Calculations on BaPtNiAs2 (space group I-4m2) with SevenNet-0 (machine-learned potential) yield a mean atomic volume of 21.7 Å3/atom.
With TASK, we obtain for HgCu2SiS2Se2 (space group Fmm2) a m_e* of 0.20 m₀.
With rev-vdW-DF2, we obtain for Y3Au3Ag3Al2Ga (space group Imm2) a mean density of states in a window of roughly ±0.4 eV centred on E_F of 0.380 states/eV per atom.
Calculations on Zr2Fe2Al (space group Immm) ([100] axis strained uniaxially by -1.5%) with HSE yield a mean density of states in a window of roughly ±0.2 eV centred on E_F of 0.444 states/eV per atom, a strain energy per atom of 1.817 meV atom⁻¹ and a stress along the uniaxial loading direction (positive for tension) of -2.494 GPa.
Calculations on W2Mo2Ge3Si5 (space group P4mm) with SevenNet-l3i5 (machine-learned potential) yield an incompressibility of 219 GPa.
Calculations on HfNb2Mo3 (space group Cmmm) with HSE yield a computed E_g of 0.00 eV.
With r²SCAN, we obtain for Hf2AlC (space group R-3m) an E_f of -0.76 eV per atom.
With PET-OMat-S (machine-learned potential), we obtain for Ti4Pt4Pb3Si (space group Pmm2) (remark: without LO-TO splitting) a maximum zone-center phonon frequency (no LO-TO splitting) of 315 cm^-1.